DFT results

r²SCAN run on Sr2NbN3 (Cmc21) finished: magnetic moment per atom = 0.00 μ_B/atom
r2SCAN+rVV10 run on orthorhombic calcium chloride (Pnnm, No. 58) finished: magnetic moment per atom = 0.00 μ_B/atom
r²SCAN run on Ba3Lu2O5Cl2 (I4/mmm, No. 139) finished: magnetic moment per atom = 0.00 μ_B/atom
GGA-PBE run on gadolinium (P6/mmm, No. 191) finished: magnetic moment per atom = 0.00 μ_B/atom; vs experimental value: Gd (P63/mmc): saturation moment per atom = 7.6 μB
r2SCAN+U run on MnAsO4 (C2/c) finished: magnetic moment per atom = 0.00 μ_B/atom
r²SCAN run on Ba4I3ClF4 (P4mm, No. 99) finished: magnetic moment per atom = 0.00 μ_B/atom
r2SCAN+U run on Pb7Mn2O11 (R3, No. 146) finished: magnetic moment per atom = 0.00 μ_B/atom
rev-vdW-DF2 run on Mg(OH)2·H2O (C2, No. 5) finished: magnetic moment per atom = 0.00 μ_B/atom
r²SCAN run on Na2MnWO6 (Fm-3m, No. 225) finished: magnetic moment per atom = 0.00 μ_B/atom
r²SCAN run on Rb2Au6Pb (P-3m1) finished: magnetic moment per atom = 0.00 μ_B/atom
r2SCAN+U run on vanadium oxydifluoride (Cc, No. 9) (remark: the magnetic order is undecided) finished: magnetic moment per atom = 0.25 μ_B/atom
r²SCAN run on Fe3Pd2Pt (Pmmm) finished: magnetic moment per atom = 1.72 μ_B/atom
r2SCAN+U run on MnCl2 (P-1) finished: magnetic moment per atom = 1.11 μ_B/atom
GGA-PBE run on Li2MgCl4 (Imma, No. 74) finished: magnetic moment per atom = 0.00 μ_B/atom
r²SCAN run on Pa2Sc2ZrPt5 (Cmcm, No. 63) finished: magnetic moment per atom = 0.00 μ_B/atom
HSE run on WB2C2 (P6_3/mmc, No. 194) finished: magnetic moment per atom = 0.00 μ_B/atom
r2SCAN+rVV10 run on KCrTe2 (P-3m1) (remark: the magnetic order is undecided) finished: magnetic moment per atom = 0.00 μ_B/atom
r²SCAN run on KMgAlF6 (F-43m) finished: magnetic moment per atom = 0.00 μ_B/atom
r²SCAN run on TiRhBe4 (Cmmm, No. 65) finished: magnetic moment per atom = 0.00 μ_B/atom
r²SCAN run on UGeSe (P4/nmm, No. 129) finished: magnetic moment per atom = 0.00 μ_B/atom
HSE run on potassium pentafluoroaluminate (P4/mmm, No. 123) finished: magnetic moment per atom = 0.00 μ_B/atom
HSEsol run on ZnInGaS4 (P3m1) finished: magnetic moment per atom = 0.00 μ_B/atom
r2SCAN+U run on CaVF6 (R-3, No. 148) (remark: the magnetic order is undecided) finished: magnetic moment per atom = 0.12 μ_B/atom
r²SCAN run on BaMn2N2 (P-3m1, No. 164) finished: magnetic moment per atom = 0.00 μ_B/atom
r2SCAN+rVV10 run on BaSiN2 (C2/c, No. 15) finished: magnetic moment per atom = 0.00 μ_B/atom
r²SCAN run on W3Pt (P6_3/mmc, No. 194) finished: magnetic moment per atom = 0.00 μ_B/atom
r²SCAN run on niobium pentachloride (P-1, No. 2) finished: magnetic moment per atom = 0.00 μ_B/atom
r²SCAN run on GdYNi4 (F-43m, No. 216) finished: magnetic moment per atom = 1.17 μ_B/atom
r2SCAN+U run on BaMoF5 (C2/c, No. 15) finished: magnetic moment per atom = 0.00 μ_B/atom
r²SCAN run on Sc2(SO3)(SO4)2 (Cc, No. 9) finished: magnetic moment per atom = 0.00 μ_B/atom
r2SCAN+rVV10 run on Na2FeF4 (Cm, No. 8) (remark: the magnetic order is undecided) finished: magnetic moment per atom = 0.57 μ_B/atom
r2SCAN+rVV10 run on TlCuTa2S4 (R3m, No. 160) finished: magnetic moment per atom = 0.00 μ_B/atom